bromellite (BeO)
functional: r2SCAN + 3- and 4-phonon and isotope scattering
remark: not checked against measurements
mean phonon scattering rate at 300 K (3 THz): 12 ns⁻¹
mean phonon scattering rate at 300 K (4 THz): 22 ns⁻¹
mean phonon scattering rate at 300 K (6 THz): 57 ns⁻¹
mean phonon scattering rate at 300 K (8 THz): 85 ns⁻¹
mean phonon scattering rate at 300 K (12 THz): 73 ns⁻¹
mean phonon scattering rate at 300 K (16 THz): 89 ns⁻¹

the gas-phase ion-pair formation e⁻ + RuO2H → RuO2⁺ + H⁻ + e⁻
functional: CCSD(T)//ωB97X-D3(BJ)
remark: not checked against measurements; some of this molecule's thresholds have a large triples correction
thermochemical threshold energy at 0 K: 11.77 eV

Si substituting for Ru at the coincidence interface of RuAl(110) with Si-terminated 3C-SiC(111), interfacial solute density of one atom per 1.64 nm², 13:20 surface cells in coincidence at 16.1°, SiC side strained by 0.8% and -1.3%
functional: DFT-PBEsol
remark: the same calculation in r2SCAN missed its lab check; an idealized interface, with no sites tried inside the SiC; includes a transfer of charge that parted faces wouldn't have
Rice-Wang change in the work of separation per solute atom (negative if embrittling) (solute on the SiC fracture surface): -0.44 eV

Al3Sc in Pm-3m, Cl trapped at a vacancy of Al, Cl next to 8 Al and 4 Sc, including the vacancy's formation, Cl taken from HCl with release of H2, removed Al referred to the pure element
functional: PBEsol on rescaled r2SCAN geometries
remark: not checked against measurements
solution energy (without zero-point energy): 2.17 eV
solution energy (with zero-point energy from r2SCAN): 2.14 eV